Relaxed structures from a DFT study of an adatom of Al on free-standing monolayer GeS (puckered)

They can include metastable forms and reference structures, such as a clean host or a free molecule. Learned potentials proposed many of the starting structures, and made any amorphous part.

A slab (AlGe50S50, charge +2, net moment 1 μB), relaxed in HSE06:
101
Lattice="17.7165 0 0 0 23.2662 0 0 0 19" pbc="T T F"
Ge 0 18.29 7.536
Ge 0 0.061 7.68
Ge 3.624 0.131 7.841
Ge 14.092 0.131 7.841
Ge 3.527 18.54 7.842
Ge 14.189 18.54 7.842
Ge 7.123 0.051 7.878
Ge 10.593 0.051 7.878
Ge 0 4.699 7.939
Ge 3.586 4.664 7.933
Ge 14.131 4.664 7.933
Ge 0 13.792 7.869
Ge 3.561 13.826 7.906
Ge 14.155 13.826 7.906
Ge 7.089 13.88 7.947
Ge 10.627 13.88 7.947
Ge 7.079 18.658 7.946
Ge 10.637 18.658 7.946
S 1.775 21.726 7.937
S 15.941 21.726 7.937
Ge 7.104 4.642 7.955
Ge 10.612 4.642 7.955
Ge 0 9.21 7.954
Ge 3.559 9.212 7.967
Ge 7.094 9.211 7.983
Ge 10.622 9.211 7.984
Ge 14.157 9.212 7.967
S 1.815 16.864 8.118
S 15.901 16.864 8.118
S 5.308 21.723 8.149
S 12.408 21.723 8.149
S 1.776 3.044 8.194
S 5.326 3.014 8.23
S 8.858 3.011 8.247
S 12.39 3.014 8.23
S 15.941 3.044 8.194
S 1.786 12.227 8.237
S 15.93 12.227 8.237
S 8.858 21.678 8.194
S 1.779 7.603 8.281
S 5.323 7.598 8.304
S 8.858 7.6 8.31
S 12.394 7.599 8.305
S 15.937 7.603 8.281
S 5.339 12.258 8.281
S 8.858 12.295 8.304
S 12.378 12.258 8.282
S 5.299 17.046 8.295
S 12.417 17.046 8.295
S 8.858 17.074 8.297
S 0 19.207 9.816
S 0 0.788 10.053
Ge 1.645 20.825 10.051
Ge 16.071 20.825 10.051
S 3.53 0.707 10.168
S 7.09 0.687 10.204
S 10.627 0.687 10.204
S 14.187 0.707 10.168
S 0 14.575 10.166
S 3.539 14.605 10.208
S 14.177 14.605 10.208
S 7.083 14.68 10.241
S 10.633 14.68 10.241
S 7.042 19.445 10.23
S 10.674 19.445 10.23
S 3.448 19.473 10.187
S 14.268 19.473 10.187
S 0 5.292 10.252
S 3.54 5.273 10.254
S 7.087 5.276 10.275
S 10.629 5.276 10.275
S 14.176 5.273 10.254
S 0 9.928 10.251
S 3.548 9.934 10.264
S 7.092 9.938 10.283
S 10.624 9.938 10.283
S 14.168 9.934 10.265
Ge 5.35 2.312 10.524
Ge 8.858 2.31 10.544
Ge 12.366 2.312 10.524
Ge 1.889 2.435 10.471
Ge 15.827 2.435 10.472
Ge 1.758 16.172 10.467
Ge 15.959 16.172 10.467
Ge 8.858 21.034 10.52
Ge 5.319 21.106 10.469
Ge 12.397 21.106 10.468
Ge 1.78 6.909 10.577
Ge 5.323 6.891 10.601
Ge 8.858 6.892 10.609
Ge 12.393 6.891 10.601
Ge 15.936 6.909 10.577
Ge 1.772 11.537 10.556
Ge 5.319 11.541 10.589
Ge 8.858 11.547 10.608
Ge 12.397 11.541 10.59
Ge 15.944 11.537 10.556
Ge 5.287 16.221 10.587
Ge 12.43 16.221 10.588
Ge 8.858 16.282 10.585
Al 0 22.244 11.464

A slab (AlGe50S50, charge +1), relaxed in HSE06:
101
Lattice="17.7165 0 0 0 23.2662 0 0 0 19" pbc="T T F"
Ge -0.001 23.221 7.337
Ge -0.001 18.4 7.419
Ge 3.58 0.019 7.505
Ge 14.137 0.019 7.507
Ge 7.105 23.25 7.548
Ge 10.612 23.25 7.549
Ge -0.001 4.639 7.619
Ge 3.556 4.624 7.618
Ge 7.09 4.621 7.629
Ge 10.628 4.622 7.631
Ge 14.16 4.625 7.621
Ge -0.001 13.844 7.648
Ge 3.53 18.551 7.602
Ge 7.083 18.597 7.65
Ge 14.186 18.551 7.605
Ge -0.001 9.238 7.675
Ge 3.552 9.236 7.682
Ge 7.092 9.232 7.694
Ge 10.625 9.232 7.697
Ge 14.164 9.237 7.686
Ge 3.555 13.863 7.671
Ge 7.088 13.895 7.701
Ge 10.629 13.895 7.703
Ge 14.161 13.864 7.675
Ge 10.634 18.597 7.651
S 1.759 21.644 7.657
S 15.957 21.644 7.659
S 5.31 21.648 7.833
S 12.407 21.649 7.836
S 1.768 3.001 7.879
S 5.315 2.996 7.897
S 8.859 3.002 7.9
S 12.402 2.996 7.9
S 15.947 3.001 7.881
S 1.799 16.898 7.897
S 15.917 16.898 7.899
S 8.859 21.629 7.874
S 1.775 7.627 7.972
S 5.319 7.62 7.987
S 8.859 7.616 7.994
S 12.398 7.621 7.99
S 15.941 7.627 7.974
S 1.78 12.26 7.988
S 5.33 12.277 8.018
S 8.859 12.301 8.035
S 12.387 12.277 8.021
S 15.935 12.26 7.99
S 5.301 17.002 8.002
S 8.859 17.004 7.997
S 12.416 17.002 8.005
S 0 0.651 9.715
S 0 19.264 9.682
S 3.523 0.64 9.829
S 14.193 0.64 9.831
S 7.085 0.665 9.858
S 10.631 0.665 9.86
S 0 5.281 9.926
S 3.537 5.271 9.93
S 7.083 5.268 9.944
S 10.632 5.268 9.946
S 14.179 5.271 9.933
S 0 14.606 9.939
S 3.471 19.431 9.9
S 7.059 19.384 9.924
S 10.657 19.385 9.926
S 14.246 19.431 9.903
Ge 1.669 20.917 9.9
Ge 16.048 20.917 9.902
S 0 9.936 9.977
S 3.545 9.937 9.985
S 7.089 9.937 9.997
S 10.626 9.937 9.999
S 14.171 9.937 9.988
S 3.539 14.623 9.965
S 14.177 14.623 9.968
S 7.083 14.667 9.99
S 10.633 14.668 9.992
Ge 1.812 2.293 10.148
Ge 15.905 2.292 10.15
Ge 5.316 2.26 10.179
Ge 8.858 2.28 10.188
Ge 12.4 2.259 10.182
Ge 1.762 16.213 10.224
Ge 15.955 16.213 10.226
Ge 5.309 21.03 10.157
Ge 8.858 20.983 10.197
Ge 12.407 21.03 10.16
Ge 1.774 6.891 10.257
Ge 5.315 6.878 10.272
Ge 8.858 6.875 10.281
Ge 12.401 6.878 10.275
Ge 15.944 6.891 10.259
Ge 1.772 11.542 10.29
Ge 5.317 11.541 10.312
Ge 8.857 11.543 10.326
Ge 12.399 11.541 10.315
Ge 15.945 11.542 10.292
Ge 5.295 16.241 10.298
Ge 12.421 16.241 10.301
Ge 8.858 16.277 10.295
Al 0.001 22.392 11.663

A slab (AlGe50S50, net moment 1 μB), relaxed in HSE06:
101
Lattice="17.7165 0 0 0 23.2662 0 0 0 19" pbc="T T F"
Ge 10.569 9.284 7.529
Ge 0.019 13.884 7.522
Ge 3.555 13.891 7.526
Ge 7.086 13.894 7.525
Ge 10.642 13.886 7.517
Ge 14.192 13.879 7.516
Ge 0.071 18.501 7.49
Ge 3.62 18.524 7.509
Ge 7.154 18.513 7.509
Ge 10.67 18.529 7.526
Ge 14.22 18.545 7.543
Ge 0.103 23.085 7.477
Ge 6.994 4.597 7.628
Ge 14.198 4.677 7.578
Ge 10.503 4.753 7.56
Ge 0.01 9.22 7.587
Ge 3.49 9.189 7.588
Ge 7.002 9.238 7.56
Ge 14.182 9.265 7.551
S 16.046 21.447 7.642
Ge 14.293 23.11 7.644
Ge 3.625 23.167 7.567
Ge 7.174 23.227 7.582
Ge 10.737 23.231 7.564
Ge 3.417 4.499 7.721
S 1.895 21.479 7.747
S 12.331 3.184 7.819
Ge 17.595 4.448 7.834
S 12.362 7.691 7.832
S 1.783 12.285 7.843
S 5.316 12.282 7.835
S 8.86 12.287 7.821
S 12.412 12.273 7.82
S 15.961 12.276 7.832
S 1.841 16.907 7.808
S 5.384 16.908 7.819
S 8.911 16.895 7.813
S 12.455 16.937 7.842
S 15.983 16.927 7.813
S 12.452 21.54 7.812
S 5.423 21.586 7.835
S 8.829 3.052 7.892
S 1.732 7.582 7.949
S 5.261 7.603 7.918
S 15.939 7.647 7.911
S 8.799 7.664 7.862
S 8.961 21.64 7.883
S 5.258 2.955 7.968
S 1.675 2.874 8.137
S 15.726 2.944 8.2
S 0.048 0.381 9.801
S 10.772 0.774 9.843
S 7.062 9.986 9.843
S 10.607 9.988 9.824
S 14.163 9.983 9.84
S 0.031 14.612 9.813
S 3.578 14.612 9.821
S 7.117 14.596 9.822
S 10.663 14.595 9.814
S 14.204 14.596 9.81
S 0.094 19.203 9.794
S 3.631 19.236 9.798
S 7.172 19.238 9.802
S 10.684 19.221 9.815
S 3.611 0.515 9.895
S 7.161 0.647 9.882
S 7.043 5.33 9.916
S 10.574 5.422 9.872
S 14.089 5.456 9.866
S 3.526 9.978 9.861
S 17.713 9.987 9.866
S 14.248 19.277 9.86
Ge 16.067 20.771 9.906
S 14.337 0.119 10.014
S 3.491 5.287 9.985
Ge 12.283 2.671 10.095
S 17.643 5.331 10.052
Ge 12.326 7.069 10.143
Ge 1.771 11.595 10.148
Ge 5.295 11.592 10.137
Ge 8.837 11.596 10.122
Ge 12.389 11.592 10.121
Ge 15.942 11.593 10.136
Ge 1.811 16.217 10.11
Ge 5.357 16.215 10.119
Ge 8.893 16.207 10.112
Ge 12.434 16.197 10.13
Ge 15.976 16.209 10.111
Ge 5.402 20.84 10.121
Ge 1.862 20.872 10.063
Ge 12.426 20.895 10.115
Ge 5.324 2.175 10.238
Ge 8.915 2.289 10.177
Ge 5.259 6.914 10.226
Ge 8.775 6.996 10.171
Ge 15.904 7.003 10.226
Ge 8.936 20.836 10.153
Ge 1.735 6.916 10.264
Ge 1.718 1.967 10.367
Ge 15.017 2.351 10.428
Al 16.222 22.895 11.523

A slab (AlGe50S50, charge -1), relaxed in r2SCAN+rVV10:
101
Lattice="17.6653 0 0 0 23.0312 0 0 0 19" pbc="T T F"
Ge 0.011 13.769 7.448
Ge 3.523 13.771 7.435
Ge 7.042 13.772 7.43
Ge 10.6 13.77 7.432
Ge 14.145 13.768 7.447
Ge 0.06 18.334 7.442
Ge 3.593 18.362 7.439
Ge 7.115 18.36 7.446
Ge 6.934 9.172 7.511
Ge 10.53 9.22 7.479
Ge 14.152 9.176 7.521
Ge 10.626 18.378 7.485
Ge 14.178 18.404 7.532
Ge 0.054 22.893 7.536
Ge 10.471 4.717 7.575
Ge 3.454 9.061 7.561
Ge 17.659 9.099 7.573
Ge 3.587 22.963 7.612
Ge 7.143 23.017 7.621
Ge 10.715 22.966 7.612
Ge 7.018 4.509 7.71
Ge 14.134 4.573 7.659
S 5.277 12.158 7.74
S 8.817 12.169 7.726
S 12.367 12.158 7.74
S 1.829 16.723 7.702
S 5.354 16.738 7.719
S 8.865 16.727 7.717
S 15.926 16.749 7.738
S 1.856 21.277 7.744
S 15.975 21.251 7.692
Ge 3.398 4.426 7.791
S 8.738 7.632 7.817
S 12.323 7.637 7.812
S 1.763 12.159 7.761
S 15.907 12.162 7.76
S 12.409 16.776 7.764
S 12.42 21.264 7.837
S 5.38 21.367 7.81
S 8.906 21.381 7.841
Ge 14.219 22.904 7.793
S 12.249 3.163 7.945
Ge 17.467 4.339 7.947
S 5.232 7.5 7.91
S 15.88 7.546 7.933
S 5.255 2.901 8.045
S 8.858 2.999 8.026
S 1.704 7.462 7.96
S 1.653 2.815 8.226
S 15.61 2.873 8.412
S 7.076 14.449 9.728
S 0.028 14.471 9.741
S 3.557 14.468 9.729
S 10.613 14.456 9.729
S 14.149 14.459 9.742
S 3.609 19.008 9.737
S 7.127 19.014 9.748
S 3.5 9.893 9.817
S 7.015 9.927 9.789
S 10.558 9.928 9.772
S 14.114 9.922 9.803
S 17.652 9.91 9.836
S 0.112 18.929 9.754
S 10.62 18.976 9.783
S 0.053 0.336 9.877
S 7.161 0.58 9.923
S 10.789 0.579 9.899
S 14.008 5.443 9.932
S 10.513 5.49 9.866
S 14.204 19.018 9.863
S 3.6 0.474 9.955
S 3.475 5.229 10.046
S 7.033 5.306 9.972
Ge 8.79 11.535 10.041
Ge 1.801 16.084 10.014
Ge 5.326 16.073 10.021
Ge 8.844 16.068 10.016
Ge 12.381 16.064 10.049
Ge 15.924 16.07 10.036
Ge 16.04 20.525 9.968
S 17.572 5.273 10.142
Ge 8.729 7.028 10.148
Ge 12.273 7.086 10.147
Ge 1.756 11.516 10.079
Ge 5.252 11.525 10.058
Ge 12.34 11.528 10.053
Ge 15.891 11.525 10.076
Ge 1.834 20.627 10.05
Ge 5.37 20.62 10.084
Ge 8.893 20.619 10.11
Ge 12.381 20.647 10.139
Ge 12.091 2.678 10.247
Ge 5.238 6.866 10.237
S 14.274 23.023 10.177
Ge 5.356 2.096 10.306
Ge 9.082 2.204 10.308
Ge 1.712 6.854 10.293
Ge 15.833 6.953 10.27
Ge 1.707 1.92 10.453
Ge 14.701 2.295 10.628
Al 16.167 22.676 11.57

A slab (AlGe50S50, charge -1), relaxed in r2SCAN+rVV10:
101
Lattice="17.6653 0 0 0 23.0312 0 0 0 19" pbc="T T F"
Al 17.332 20.254 7.403
Ge 1.234 0.022 8.326
Ge 14.168 22.638 8.5
Ge 6.716 22.963 8.648
Ge 10.65 4.586 8.742
Ge 14.178 4.575 8.692
Ge 0.065 4.673 8.727
S 1.587 20.73 8.735
Ge 10.515 22.8 8.651
Ge 3.836 0.354 8.806
S 15.988 2.995 8.83
Ge 7.158 4.752 8.843
S 12.413 2.948 8.92
Ge 3.614 4.816 8.857
Ge 14.134 9.233 8.945
Ge 3.51 18.336 8.855
Ge 6.999 18.323 8.894
Ge 10.522 18.336 8.919
S 8.853 3.025 8.995
Ge 3.549 9.25 8.973
Ge 10.641 9.246 8.961
Ge 17.663 9.245 8.952
Ge 7.102 9.258 8.979
Ge 3.507 13.77 8.979
Ge 7.048 13.783 9.01
Ge 10.569 13.79 9.006
Ge 14.093 13.792 9.017
Ge 17.63 13.773 8.998
Ge 14.063 18.336 8.955
S 12.289 21.19 9.024
S 1.89 3.163 9.065
S 5.37 3.222 9.135
Ge 17.517 18.207 9.062
S 15.853 21.092 9.093
S 5.082 21.272 9.101
S 8.719 21.303 9.053
S 1.775 7.644 9.218
S 8.877 7.649 9.22
S 12.39 7.61 9.195
S 15.903 7.626 9.182
S 5.334 7.651 9.244
S 1.681 16.711 9.157
S 5.271 16.672 9.223
S 1.741 12.164 9.294
S 5.279 12.169 9.301
S 8.818 12.168 9.301
S 12.337 12.182 9.305
S 15.862 12.176 9.297
S 15.785 16.633 9.275
S 8.768 16.722 9.26
S 12.289 16.723 9.273
S 0.296 0.58 10.54
S 14.234 0.521 10.721
S 10.631 0.603 10.906
S 7.015 0.716 10.926
Ge 16.092 2.037 11.011
S 14.185 5.16 11.032
S 3.654 0.884 11.092
S 10.656 5.201 11.076
S 0.009 5.252 11.068
S 3.459 18.97 11.147
Ge 1.685 20.64 11.129
Ge 12.486 2.127 11.168
Ge 8.871 2.209 11.249
S 7.157 5.344 11.178
S 3.566 5.353 11.196
S 6.989 19.082 11.161
S 10.515 19.079 11.191
Ge 1.749 2.281 11.332
S 3.526 9.867 11.29
S 7.077 9.882 11.297
S 10.614 9.869 11.282
S 14.125 9.864 11.268
S 17.647 9.868 11.273
S 7.028 14.448 11.307
S 14.064 14.443 11.328
S 3.482 14.487 11.263
S 10.542 14.464 11.305
S 17.63 14.453 11.296
S 14.048 19.003 11.253
S 17.592 18.995 11.309
Ge 5.433 2.442 11.429
Ge 12.435 6.756 11.443
Ge 15.892 6.798 11.438
Ge 15.84 20.631 11.439
Ge 5.176 20.655 11.391
Ge 8.749 20.738 11.351
Ge 12.305 20.68 11.372
Ge 1.733 6.884 11.496
Ge 5.365 6.931 11.533
Ge 8.962 6.876 11.492
Ge 1.713 16.109 11.496
Ge 5.264 16.098 11.526
Ge 1.746 11.473 11.589
Ge 5.293 11.481 11.597
Ge 8.852 11.485 11.597
Ge 12.368 11.477 11.597
Ge 15.876 11.472 11.589
Ge 15.836 16.042 11.592
Ge 8.778 16.087 11.566
Ge 12.301 16.091 11.575

A slab (AlGe50S50, charge -2, net moment 1 μB), relaxed in r2SCAN+rVV10:
101
Lattice="17.6653 0 0 0 23.0312 0 0 0 19" pbc="T T F"
Ge 17.604 4.591 7.345
Ge 14.137 4.524 7.39
Ge 3.562 4.574 7.422
Ge 3.526 9.221 7.426
Ge 7.081 9.211 7.409
Ge 10.628 9.207 7.417
Ge 14.137 9.195 7.42
Ge 17.657 9.208 7.429
Ge 7.076 13.799 7.431
Ge 10.603 13.795 7.427
Ge 10.66 4.44 7.495
Ge 7.09 4.514 7.474
Ge 3.514 13.859 7.512
Ge 14.153 13.852 7.498
Ge 7.056 18.341 7.504
Ge 10.591 18.352 7.499
S 15.895 3.061 7.632
Ge 17.659 13.876 7.56
Ge 17.601 22.971 7.55
S 1.785 3.015 7.737
S 1.767 7.617 7.716
S 5.303 7.612 7.698
S 8.851 7.601 7.698
S 12.375 7.598 7.723
S 15.901 7.596 7.706
S 8.841 12.149 7.673
S 5.272 12.216 7.718
S 12.401 12.213 7.715
S 5.327 16.688 7.72
S 8.83 16.733 7.739
S 12.34 16.716 7.733
Ge 3.557 18.406 7.702
Ge 14.098 18.432 7.679
Ge 6.975 22.935 7.676
Ge 3.449 22.967 7.748
Ge 10.605 22.98 7.682
S 5.306 2.953 7.831
S 1.752 12.237 7.779
S 15.909 12.23 7.774
S 8.833 2.905 7.856
S 12.412 2.858 7.882
Ge 0.023 18.554 7.918
S 8.8 21.384 7.927
Ge 14.191 23.025 7.9
S 1.718 16.838 7.953
S 15.941 16.882 7.963
S 12.384 21.403 8.012
S 5.208 21.355 8.058
S 15.951 21.408 8.209
S 1.647 21.478 8.227
S 3.539 5.332 9.706
S 7.08 5.329 9.732
S 10.618 5.292 9.742
S 14.143 5.29 9.724
S 17.66 5.298 9.697
S 3.536 9.902 9.723
S 7.07 9.902 9.7
S 10.611 9.907 9.708
S 14.137 9.893 9.721
S 17.663 9.895 9.736
S 7.08 14.416 9.719
S 10.594 14.42 9.719
S 0.001 1.004 9.753
S 3.548 14.491 9.814
S 14.117 14.496 9.799
S 7.083 18.961 9.818
S 10.546 18.977 9.805
S 7.033 0.682 9.943
S 17.654 14.472 9.869
S 10.562 0.684 9.965
S 3.499 0.803 9.983
Ge 1.73 6.9 10.016
Ge 5.304 6.931 9.997
Ge 8.867 6.911 9.998
Ge 12.406 6.884 10.029
Ge 15.896 6.873 10.02
Ge 5.304 11.512 10.007
Ge 8.842 11.52 9.975
Ge 12.379 11.507 10.008
Ge 8.831 16.013 10.034
Ge 5.329 16.125 10.036
Ge 12.332 16.11 10.038
S 3.635 18.783 9.972
S 14 18.882 9.952
Ge 1.798 2.548 10.086
Ge 1.762 11.497 10.051
Ge 15.896 11.495 10.051
S 14.012 0.535 10.209
Ge 5.312 2.345 10.169
Ge 8.809 2.285 10.18
Ge 12.377 2.285 10.225
Ge 1.777 16.081 10.207
Ge 15.881 16.088 10.208
Ge 8.804 20.562 10.174
S 0.014 19.05 10.302
Ge 5.228 20.444 10.308
Ge 12.348 20.515 10.267
Ge 16.058 20.754 10.507
Ge 1.506 20.922 10.609
Ge 15.858 1.698 11.227
Al 17.427 22.667 11.655

A slab (AlGe50S50, charge -2, net moment 1 μB), relaxed in r2SCAN+rVV10:
101
Lattice="17.6653 0 0 0 23.0312 0 0 0 19" pbc="T T F"
Ge -0.001 9.171 7.413
Ge 3.534 9.173 7.403
Ge 7.069 9.187 7.392
Ge 10.597 9.186 7.392
Ge 14.13 9.176 7.405
Ge 7.065 13.735 7.35
Ge 10.585 13.74 7.351
Ge -0.001 13.792 7.441
Ge 3.514 13.777 7.4
Ge 14.143 13.787 7.404
Ge 7.064 18.309 7.366
Ge 10.586 18.301 7.359
Ge 0.005 23.018 7.379
Ge 0.003 4.63 7.462
Ge 3.581 4.622 7.458
Ge 7.086 4.564 7.464
Ge 10.59 4.563 7.465
Ge 14.093 4.613 7.464
Ge 3.574 18.395 7.527
Ge 14.079 18.378 7.532
Ge 7.041 22.985 7.526
Ge 10.645 22.973 7.537
S 8.825 12.101 7.639
S 5.32 16.68 7.621
S 8.822 16.701 7.637
S 12.324 16.663 7.605
Ge 3.507 23.001 7.591
Ge 14.163 22.994 7.602
S 1.766 7.569 7.732
S 5.303 7.581 7.723
S 8.833 7.584 7.713
S 12.364 7.581 7.725
S 15.897 7.571 7.733
S 1.754 12.165 7.712
S 5.271 12.157 7.672
S 12.386 12.165 7.672
S 15.905 12.172 7.713
Ge 17.657 18.457 7.653
S 1.792 3.043 7.783
S 5.308 2.987 7.811
S 8.838 2.957 7.803
S 12.365 2.983 7.816
S 15.884 3.035 7.79
S 1.738 16.823 7.799
S 15.923 16.808 7.791
S 8.837 21.402 7.778
S 5.261 21.404 7.866
S 12.417 21.388 7.888
S 1.678 21.453 7.92
S 15.996 21.462 7.942
S 7.065 14.409 9.645
S 10.584 14.408 9.642
S 0.012 0.901 9.711
S 3.531 9.873 9.71
S 7.059 9.889 9.698
S 10.603 9.894 9.696
S 14.13 9.879 9.71
S 17.663 9.878 9.721
S 0 14.456 9.744
S 3.539 14.468 9.699
S 14.116 14.475 9.703
S 7.091 18.989 9.675
S 10.563 18.977 9.67
S 7.07 0.674 9.828
S 10.604 0.671 9.836
S 0.001 5.326 9.767
S 3.55 5.325 9.764
S 7.077 5.318 9.759
S 10.592 5.318 9.76
S 14.12 5.321 9.769
S 14.023 18.839 9.798
S 3.621 18.905 9.79
S 3.516 0.738 9.877
S 14.156 0.738 9.887
Ge 5.319 16.086 9.939
Ge 12.334 16.099 9.931
Ge 5.321 6.93 10.049
Ge 8.834 6.929 10.04
Ge 1.768 11.48 10.017
Ge 5.293 11.49 9.993
Ge 8.829 11.505 9.964
Ge 12.367 11.497 9.99
Ge 15.893 11.484 10.017
Ge 8.827 15.999 9.952
S 17.656 19.026 10.044
Ge 8.834 20.566 10.039
Ge 5.332 2.3 10.132
Ge 8.838 2.272 10.12
Ge 12.341 2.3 10.138
Ge 1.843 2.465 10.11
Ge 15.834 2.459 10.116
Ge 1.779 6.929 10.055
Ge 12.349 6.928 10.051
Ge 15.888 6.928 10.057
Ge 1.776 16.061 10.071
Ge 15.885 16.064 10.067
Ge 5.273 20.503 10.133
Ge 12.403 20.463 10.149
Ge 1.456 20.841 10.239
Ge 16.205 20.866 10.267
Al 0.041 22.517 11.65

A slab (AlGe50S50, charge -2, net moment 1 μB), relaxed in r2SCAN+rVV10:
101
Lattice="17.6653 0 0 0 23.0312 0 0 0 19" pbc="T T F"
Ge -0.001 4.511 7.335
S 1.767 2.962 7.54
S 15.877 2.976 7.493
Ge 3.504 4.457 7.503
Ge 14.129 4.462 7.473
Ge 7.004 4.423 7.714
Ge 10.625 4.413 7.705
Ge 0.007 9.167 7.682
Ge 3.52 9.177 7.709
Ge 7.055 9.166 7.726
Ge 10.616 9.16 7.721
Ge 14.155 9.163 7.701
Ge 0.004 0.131 7.792
Ge 7.098 13.819 7.813
Ge 10.632 13.792 7.803
Ge 14.161 13.817 7.831
Ge 7.091 18.365 7.847
S 1.769 7.576 7.948
S 15.911 7.57 7.938
Ge 0.003 13.854 7.871
Ge 3.534 13.862 7.853
Ge 10.629 18.414 7.872
Ge 10.568 22.999 7.916
Ge 14.172 0.082 8.038
S 12.382 2.818 8.049
S 5.287 7.575 7.991
S 8.832 7.555 7.98
S 12.379 7.564 7.97
Ge 3.576 18.421 8.004
Ge 14.158 18.494 7.986
Ge 6.987 22.951 7.96
Ge 3.459 0.021 8.094
S 5.253 2.827 8.077
S 8.809 2.869 8.083
S 1.769 12.243 8.103
S 5.298 12.234 8.079
S 8.866 12.175 8.06
S 12.406 12.191 8.075
S 15.919 12.212 8.091
S 5.351 16.716 8.073
S 8.884 16.769 8.108
Ge 0.048 18.553 8.141
S 12.414 16.82 8.151
S 8.801 21.377 8.233
S 12.378 21.445 8.226
S 1.736 16.847 8.258
S 15.948 16.914 8.287
S 5.218 21.374 8.323
S 15.967 21.531 8.294
S 1.64 21.583 8.532
S 17.589 1.431 9.839
S 17.661 5.094 9.781
S 14.175 5.163 9.839
S 3.478 5.168 9.87
S 7.037 5.24 9.973
S 10.618 5.229 9.962
S 0.011 9.844 10.011
S 10.617 9.833 10.027
S 14.154 9.828 10.021
S 3.533 9.862 10.023
S 7.071 9.858 10.026
S 7.107 14.46 10.101
S 10.64 14.46 10.101
S 14.15 14.482 10.136
S 7.036 0.706 10.225
S 10.571 0.7 10.194
Ge 1.683 6.692 10.224
Ge 15.966 6.684 10.215
Ge 12.466 6.767 10.244
S 0 14.479 10.183
S 3.555 14.515 10.158
S 7.103 18.989 10.153
S 10.607 19.061 10.168
Ge 5.193 6.776 10.266
Ge 8.834 6.819 10.261
Ge 8.854 11.446 10.339
S 3.619 18.855 10.268
S 14.106 19.138 10.268
S 3.585 0.62 10.403
S 14.039 0.558 10.373
Ge 8.809 2.307 10.417
Ge 12.386 2.313 10.404
Ge 5.265 2.362 10.433
Ge 1.76 11.442 10.367
Ge 12.396 11.421 10.352
Ge 15.917 11.423 10.362
Ge 5.297 11.458 10.35
Ge 5.339 16.146 10.388
Ge 8.864 16.061 10.401
Ge 12.385 16.09 10.429
Ge 1.78 16.099 10.518
Ge 15.907 16.079 10.528
S 17.663 19.189 10.483
Ge 8.809 20.623 10.494
Ge 12.335 20.72 10.513
Ge 5.247 20.503 10.582
Ge 15.976 20.825 10.565
Ge 1.608 21.001 10.848
Ge 1.736 1.652 11.427
Ge 15.773 1.814 11.422
Al 17.459 22.895 11.665

A slab (AlGe50S50, net moment 1 μB), relaxed in r2SCAN+rVV10:
101
Lattice="17.6653 0 0 0 23.0312 0 0 0 19" pbc="T T F"
Ge 14.055 18.194 7.327
Ge 0.004 13.709 7.536
Ge 14.116 13.703 7.526
Ge 0.002 18.299 7.52
S 15.88 21.128 7.478
Ge 3.549 13.733 7.57
Ge 7.082 13.742 7.578
Ge 10.579 13.723 7.556
Ge 3.5 18.364 7.578
Ge 7.011 18.401 7.588
Ge 10.537 18.379 7.57
Ge 14.147 22.815 7.622
Ge 0.005 9.148 7.683
Ge 7.161 9.127 7.697
Ge 10.655 9.079 7.729
Ge 14.127 9.115 7.72
Ge 3.619 9.166 7.665
S 12.259 16.665 7.744
S 15.889 16.675 7.727
S 12.278 21.348 7.695
Ge 3.425 0.024 7.756
Ge 6.995 0.013 7.768
Ge 10.559 0.053 7.804
Ge 3.687 4.697 7.779
Ge 17.65 4.679 7.804
S 1.766 16.705 7.837
Ge 17.529 22.93 7.768
Ge 7.198 4.505 7.905
S 1.785 12.118 7.883
S 5.323 12.137 7.9
S 8.829 12.121 7.913
S 12.349 12.12 7.893
S 15.898 12.112 7.876
S 5.269 16.761 7.858
S 8.772 16.784 7.867
S 1.837 3.152 8.029
Ge 10.792 4.361 8.022
S 1.826 7.585 8.006
S 5.379 7.552 8.039
S 1.691 21.391 7.988
S 5.198 21.442 7.995
S 8.781 21.441 7.972
Ge 14.19 4.427 8.144
S 8.89 7.495 8.082
S 12.412 7.49 8.133
S 15.908 7.547 8.093
S 5.34 2.984 8.16
S 8.921 2.867 8.312
S 16.09 2.985 8.471
S 12.521 2.783 8.632
S 14.018 18.901 9.611
Ge 15.723 20.449 9.71
S 14.108 14.447 9.805
S 17.645 14.443 9.824
S 10.567 14.464 9.846
S 3.575 9.905 9.95
S 3.528 14.445 9.866
S 7.054 14.473 9.87
S 3.467 19.013 9.888
S 17.591 18.96 9.858
S 6.999 19.061 9.891
S 10.576 19.065 9.881
Ge 12.417 20.695 9.937
S 0.026 9.906 9.958
S 7.102 9.892 9.977
S 10.621 9.895 9.993
S 14.145 9.915 9.987
S 17.112 0.168 10.137
S 6.976 0.546 10.107
S 3.367 0.709 10.065
S 0.101 5.447 10.093
S 3.603 5.376 10.091
Ge 1.748 16.043 10.143
Ge 12.338 16.063 10.073
Ge 15.87 16.055 10.061
Al 14.786 22.88 10.102
S 10.61 0.413 10.196
S 7.123 5.279 10.171
S 10.655 5.297 10.234
Ge 1.798 11.515 10.206
Ge 5.341 11.513 10.222
Ge 8.855 11.509 10.239
Ge 12.37 11.524 10.227
Ge 15.915 11.525 10.208
Ge 5.28 16.071 10.163
Ge 8.812 16.085 10.166
Ge 1.682 20.595 10.248
Ge 8.796 20.65 10.244
Ge 1.923 2.652 10.304
S 14.211 5.345 10.343
Ge 1.876 7.045 10.338
Ge 5.218 20.637 10.257
Ge 5.242 2.21 10.44
Ge 8.885 6.902 10.415
Ge 5.397 6.95 10.369
Ge 15.956 7.011 10.435
Ge 12.397 6.935 10.48
Ge 8.84 2.02 10.563
Ge 16.847 2.473 10.687
Ge 12.107 2.243 10.977
S 14.053 1.185 11.673
